First-principles data

Ca1 Ir1 Mg2 (Cmcm, no. 63), biaxial ε∥ = -0.5%, (001) plane by SCAN+rVV10 => density of states within about 0.2 eV of the Fermi level 0.391 states/eV per atom
Ag2 Cu4 Ni1 (R3m, no. 160), at p = 10 GPa by DFT-r2SCAN => change in volume -5.798 %
Al1 Ni5 Se2 (I4/mmm, no. 139), biaxial ε∥ = +1.5%, (001) plane by TASK => reflectance at 589 nm 56.36 %, refractive index at 589 nm 2.596, extinction coefficient at 589 nm 3.296, refractive index at 193 nm 1.869, extinction coefficient at 193 nm 1.391
Hf2 S2 Se1 Te1 (P2₁/m, no. 11), in the unit cell of Pt₂S₂SeTe by DFT-PBEsol => mean distance to the nearest neighbour 2.521 Å, mean distance from the Hf site to its 6 nearest neighbours 2.590 Å
C2 F6 Zn1 (P2₁/c, no. 14), at p = 2 GPa by M06-SX => calculated smallest direct gap 6.579 eV
Pb3SnSeTe2S (C2) by DFT-PBEsol (remark: doubtful: the gap is so narrow that the bands may be crossed or inverted) => calculated band gap 0.02 eV
B2 NiHf by DFT-HSE06 => volume 15.9 Å³/atom
Mn1 O6 Sr1 W1 (P312, no. 149) by DFT-PBEsol => formation energy -2.36 eV/atom
In3 La2 S6 Y1 (C2/m, no. 12), biaxial ε∥ = +2.25%, (010) plane by DFT-PBEsol => hole mass (harmonic mean over directions) 0.344 m_e, energy relative to the unstrained cell 6.794 meV/atom, mean in-plane stress, positive in tension 1.838 GPa
Cd1 Cu4 Mg1 P4 (C2/m, no. 12) by DFT-PBEsol => formation energy -0.10 eV/atom
C4 Cr1 Hf1 Ti2 (C2/m, no. 12) by DFT-PBEsol => volume 10.1 Å³/atom
Ba1 Ge1 Na2 S1 Se3 (Cm, no. 8) by DFT-HSE06 => mean electron effective mass 0.46 m_e
CoIn2 (Fm-3m), on the lattice of PdIn2 by SCAN => net magnetic moment 0.65 μB/atom
In5 Ni1 (Pmma, no. 51) by WC => formation energy -0.02 eV/atom
ordered Fe₅Sn₀.₅Ge₀.₅ (C2/m, no. 12) by PBEsol+DMFT => calculated band gap 0.00 eV
P1 Sb2 Te4 (R-3m, no. 166) by DFT-HSE06 (remark: doubtful: it includes the strain energy of another functional's geometry) => formation energy 0.13 eV/atom
Ag6Pd (R-3) by DFT-r2SCAN => density of states within about 0.2 eV of the Fermi level 0.269 states/eV per atom, shear modulus (Hill average) 32.10 GPa, Young's modulus (Hill average) 87.97 GPa, elastic constant C11 169.2 GPa, elastic constant C12 91.55 GPa, elastic constant C13 79.63 GPa
Zr2InN (P63/mmc), -0.8% biaxial strain in the (0001) plane by DFT-PBEsol => volume 16.9 Å³/atom
GeAs2Te4 (R-3m) by LDA (VWN) => calculated smallest direct gap 0.267 eV
Ag1 F6 Pt1 Tl1 (P312, no. 149) by DFT-r2SCAN => elastic Debye temperature 112.7 K
monoclinic Ga₂S₃ by DFT-PBEsol (remark: doubtful) => hole mass (harmonic mean over directions) 0.659 m_e
Fe1 Ir1 Ti1 Zn1 (F-43m, no. 216), ↑↑ spin arrangement by DFT (LDA) => net magnetic moment 0.17 μB/atom
ordered NbSe₀.₇₅S₁.₂₅ (P3m1, no. 156) by r²SCAN+D3(BJ) => density 5.235 g/cm³, mean distance to the nearest neighbour 2.502 Å, lattice constant a 6.827 Å, lattice constant c 6.041 Å
H8 N2 Si2 (P2₁/c, no. 14), at p = 2 GPa by rVV10 => mean electron effective mass 0.60 m_e